Calculated properties

Ti₂N (space group P4₂/mnm, #136), vacancy-mediated migration of zirconium, Ti-substitutional, in a pair with V_Ti, rich limits at Δμi = 0 or zero vacancy formation energy, whichever is reached first, without other compounds / optB86b-vdW on r2SCAN geometries (remark: the same calculation in r2SCAN missed its lab check; diffusion in real samples may be far faster) / diffusion activation energy at the equilibrium vacancy concentration under Ti-rich conditions 6.06 eV / diffusion activation energy at the equilibrium vacancy concentration under N-rich conditions 3.89 eV